ordered Mg₀.₂₅Zn₀.₇₅O(010) (Amm2), 7.9-Å-thick slab / PBE / E_vac − E_VBM 5.9 eV
Al₃As₂Sb(112̄0) (P3m1), 10.3-Å-thick slab / HSE06 / E_vac − E_VBM 5.5 eV